{"compound": "LuScMn3FeC4", "space_group": "C2", "method": "MACE-MPA-0 (machine-learned potential)", "formation energy [eV/atom]": -0.36}
{"compound": "ζ′-Au5Sn", "system": "point defect Fe_Au (next to 9 Au and 3 Sn), 1 out of 20", "method": "r2SCAN", "remark": "doubtful: the k-mesh, or the interpolation on it, may be too coarse", "lattice constant a [Å]": 5.093, "lattice constant c [Å]": 14.60}
{"compound": "GaVO4 (gallium orthovanadate)", "space_group": "C2/m, monoclinic", "system": "(001)-oriented surface, 6.2 Å slab", "method": "HSE06", "electron affinity [eV]": 4.00}
{"compound": "CsLaTe2", "space_group": "R-3m, rhombohedral", "system": "(11-20)-oriented surface, 4.7 Å slab", "method": "r2SCAN", "surface energy [J/m2]": 0.34}
{"compound": "NbRh2Al", "system": "film with its surfaces parallel to the (110) planes, t ≈ 8 Å, outermost Al atoms replaced with Ga", "method": "optB88-vdW", "density of states within about 0.2 eV of the Fermi level [states/eV per atom]": 0.870}
{"compound": "La2Sc", "system": "(110) film, about 10 Å thick, with Ce for the outermost La", "method": "PBEsol", "net magnetic moment [μB/atom]": 0.32}
{"compound": "CaNiAgGe", "space_group": "P4/nmm, tetragonal", "system": "(101)-oriented surface, 11.0 Å slab", "method": "PBEsol", "work function [eV]": 3.38}
{"compound": "FePt2", "space_group": "I41/amd, tetragonal", "system": "(001)-oriented surface, 17.2 Å slab", "method": "LDA", "work function [eV]": 5.20}
{"compound": "Y2Nb2C3", "space_group": "C2/m, monoclinic", "method": "MACE-MPA-0 (machine-learned potential)", "remark": "without LO-TO splitting", "highest zone-center phonon frequency [cm-1]": 570}
{"compound": "Mg6PtGa2", "space_group": "P31m, trigonal", "system": "point defect Pb_Mg (13-fold site), 1 out of 36", "method": "r2SCAN", "remark": "doubtful", "substitution energy [eV]": 0.52}
{"compound": "SnGe4O9", "space_group": "C2, monoclinic", "method": "vdW-DF2", "calculated widest gap near the Fermi level [eV]": 3.296, "calculated gap between filled and empty levels [eV]": 3.296}
{"compound": "AcOBr (actinium oxybromide)", "space_group": "P4/nmm, tetragonal", "system": "point defect Se_Br, 6.25% Se substitution", "method": "HSE06", "calculated widest gap near the Fermi level [eV]": 3.327, "calculated gap between filled and empty levels [eV]": 1.581, "net spin moment of the cell [μB]": 1, "largest spin moment on one atom [μB]": 0.488}
{"compound": "MgIr4Zn2Ga", "space_group": "P4/mmm, tetragonal", "system": "point defect Si_Ga, 1 out of 4", "method": "r2SCAN", "lattice constant a [Å]": 4.262, "lattice constant c [Å]": 6.060, "mean distance from the doped site to its 8 nearest neighbours [Å]": 2.530, "change in volume per atom [%]": -0.539}
{"compound": "Ba2Au3Sn4As", "space_group": "P-4m2", "system": "neutral Sn vacancy (site 2 of 3), 30-atom cell", "method": "SG4", "density of states within about 0.4 eV of the Fermi level [states/eV per atom]": 0.422}
{"compound": "IrCoGa2", "space_group": "P4/mmm, tetragonal", "method": "HSE06", "calculated band gap [eV]": 0.00}
{"compound": "Tl4ZrTe4", "space_group": "C2/m, monoclinic", "method": "PBEsol", "elastic Debye temperature [K]": 122.8}
{"compound": "Pd8SeS", "space_group": "P-4, tetragonal", "method": "PBEsol", "formation energy [eV/atom]": -0.20}
{"compound": "Mg3Cd3Se5Te", "space_group": "P3m1, trigonal", "system": "point defect P_Se (site 5 of 5), 1 out of 20", "method": "r2SCAN", "remark": "doubtful: the moment doesn't fit the electron count, so bands are partly filled on this k-mesh", "calculated widest gap near the Fermi level [eV]": 1.331, "calculated gap between filled and empty levels [eV]": 0.000}
{"compound": "TiAuAl", "space_group": "F-43m, cubic", "method": "WC", "calculated smallest direct gap [eV]": 0.742}
{"compound": "FeAuZn", "space_group": "P4/nmm, tetragonal", "system": "point defect Mo_Fe, 1 out of 8", "method": "r2SCAN+rVV10", "remark": "doubtful", "net spin moment of the cell [μB]": 18.57}
{"compound": "MoRu3Al2", "space_group": "P4/mmm, tetragonal", "method": "OFR2", "density of states within about 0.4 eV of the Fermi level [states/eV per atom]": 0.623}
{"compound": "MgHfTiAg", "space_group": "Cmm2, orthorhombic", "method": "WC", "density of states within about 0.4 eV of the Fermi level [states/eV per atom]": 0.691}
{"compound": "TiV2Cr", "space_group": "P4/mmm", "system": "(110) surface, 8.3 Å film", "method": "mBEEF", "work function [eV]": 4.54}
{"compound": "TaMo3SeS5Te2", "space_group": "Cm, monoclinic", "method": "r2SCAN+D3(BJ)", "formation energy [eV/atom]": -0.86}